Computed values

[r²SCAN] monoclinic Ni4Au2Ag3 (C2/m): formation energy per atom = 0.21 eV atom⁻¹
[SCAN+rVV10] RhPdBi (P4/nmm): formation energy per atom = -0.12 eV atom⁻¹
[r²SCAN] monoclinic Ag2MgSiSeTe3 (Cm): formation energy per atom = -0.39 eV atom⁻¹
[PET-OMAD-S (machine-learned potential)] tetragonal Mg6InAl (P4/mmm): formation energy per atom = -0.04 eV atom⁻¹
[GGA-PBEsol] triclinic Au2Pd4Sn3 (P-1): formation energy per atom = -0.34 eV atom⁻¹
[GGA-PBEsol] tetragonal Al5P2AsSb2 (I-4m2): formation energy per atom = -0.31 eV atom⁻¹
[HSE] monoclinic CaSe2 (C2/c) (remark: doubtful: it includes the strain energy of another functional's geometry): formation energy per atom = -1.36 eV atom⁻¹
[PET-MAD-S 1.6 (machine-learned potential)] orthorhombic Mg2LaPt (Cmcm): formation energy per atom = -0.77 eV atom⁻¹
[revTPSS] BiAlO3 (Pcca) (remark: doubtful: it includes the strain energy of another functional's geometry): formation energy per atom = -2.11 eV atom⁻¹
[BEEF-vdW] hexagonal HfSb (P63/mmc) (remark: doubtful: it includes the strain energy of another functional's geometry): formation energy per atom = -0.36 eV atom⁻¹
[r2SCAN-L] rhombohedral Ta3Mo4 (R3m) (remark: doubtful: it includes the strain energy of another functional's geometry): formation energy per atom = -0.13 eV atom⁻¹
[SCAN+rVV10] cubic LiNbIrAl (F-43m): formation energy per atom = -0.85 eV atom⁻¹